DFT results

At the r2SCAN+rVV10 level, the band of the Si-O stretch of OH bonded to Si (mixed with the motion of the slab's own bonds; bend of OH bonded to Si; the higher in wavenumber of 2 such; 2 modes per cell) at the reacting site after the step O-H* + SiMe3(OEt) → O-SiMe2(OEt)* + CH4 on Q³ α-cristobalite SiO₂(101) surface (4.9 SiOH nm⁻²) (1.6 nm² cell) (remark: the product may have lower forms) shows a mean length of the stretching bonds of 1.618 Å, a Cartesian force constant between the bond's two atoms (along the bond) of 28.2 eV/Å² and a share of the named motion in the band of 62 %.